DFT results

| Crystal | Case | Method | Remark | Atomic charge of Y from Bader analysis [e] | sum of the Bader charges of the ligands [e] | Δz of the Y atom (positive outward) [angstrom] | Shortest bond length between the Y atom and the surface [angstrom] | Residual coordination number of the Y atom to the surface |
|---|---|---|---|---|---|---|---|---|
| bare bixbyite Y2O3(111) | top Y atom (originally bonded to 5 O) carrying 1 hfac (the surface has 1 H on its O atoms), 1.94 nm² cell | r2SCAN+rVV10 | a state may be metastable | 2.21 | -0.96 | 0.04 | 2.15 | 5 |
| YF3(010) facet | top Y atom (originally bonded to 8 F) carrying 1 PMe3, 1.66 nm² surface cell | r2SCAN+rVV10 | - | 2.37 | 0.13 | 0.11 | 2.28 | 8 |